DFT results

| Crystal | Symmetry | System | Theory | Remark | Solution energy (without zero-point energy) [eV] | Solution energy (with zero-point energy from r2SCAN) [eV] |
|---|---|---|---|---|---|---|
| RhAl | Pm-3m | He trapped at a vacancy of Rh, He next to 8 Al and 6 Rh, including the vacancy's formation, He taken from He gas, removed Rh referred to the pure element | PBEsol on rescaled r2SCAN geometries | not checked against measurements | 3.29 | 3.39 |